Simulation summary

| compound | symmetry | method | onset of direct absorption at 1 per μm [eV] | computed onset above band gap [eV] | onset of direct absorption at 10 per μm [eV] | direct absorption at 589 nm [per μm] | efficiency of an ideal solar cell 0.5 μm thick by direct absorption [%] |
|---|---|---|---|---|---|---|---|
| AsHO₅Te | P2₁/c | r2SCAN+rVV10 shifted to the HSE06 gap | 4.96 | 0.33 | 5.23 | 0.00 | 0.0 |
| K4BaSi3O9 | Ama2 | r2SCAN shifted to the HSE06 gap | 6.66 | 0.62 | 7.74 | 0.00 | 0.0 |
| C20H24 | R-3 | r2SCAN+rVV10 shifted to the HSE06 gap | 5.40 | 0.02 | 5.55 | 0.00 | 0.0 |
| I₃PbTl | Cmcm | r2SCAN+rVV10 shifted to the HSE06 gap | 3.11 | 0.36 | 3.40 | 0.00 | 4.1 |
| Cs₂F₈Ni₃ | C2/m | r2SCAN+U shifted to the HSE06 gap | 6.47 | 0.49 | 7.95 | 0.00 | 0.0 |
| Cl₆SnSrTl₂ | R3 | r2SCAN+rVV10 shifted to the HSE06 gap | 4.11 | 0.11 | 4.49 | 0.00 | 0.0 |
| NaZnHf2F11 | C2/m | r2SCAN shifted to the HSE06 gap | 9.22 | 0.31 | 10.00 | 0.00 | 0.0 |
| GeH₄K₄N₂O₃ | P2₁/c | r2SCAN shifted to the HSE06 gap | 4.13 | 0.09 | 6.03 | 0.00 | 0.0 |
| BaMnP2O7 | P21/c | r2SCAN+U shifted to the HSE06 gap | 6.28 | 0.83 | 7.83 | 0.00 | 0.0 |
| Cr₂CsGaO₈ | C2/m | r2SCAN shifted to the HSE06 gap | 3.96 | 0.18 | 4.04 | 0.00 | 0.0 |
| Ge₂Na₄S₆Sn | C2 | r2SCAN shifted to the HSE06 gap | 2.79 | 0.13 | 2.94 | 0.00 | 6.7 |
| O′3-type Co₂Na₃O₆Sb | - | r2SCAN+U shifted to the HSE06 gap | 3.97 | 0.98 | 5.17 | 0.00 | 0.5 |